Computed values

Cu3ZnO4 in Pmm2 was studied in SevenNet-l3i5 (machine-learned potential), where its lowest optical phonon at the zone centre (negative if imaginary) equals 54.31 cm⁻¹.
h-boron nitride in P63/mmc (-0.75% biaxial strain in the (0001) plane) was studied in rev-vdW-DF2, where its lowest optical phonon at the zone centre (negative if imaginary) equals 34.10 cm⁻¹.
Within PET-OMat-S (machine-learned potential), Pt7VSi5Ge3 in Pm is found to have a lowest optical phonon at the zone centre (negative if imaginary) of 38.72 cm⁻¹.
Within PET-OMat-S (machine-learned potential), Mo4W2TaZr in R-3m is found to have a lowest optical phonon at the zone centre (negative if imaginary) of 121.3 cm⁻¹.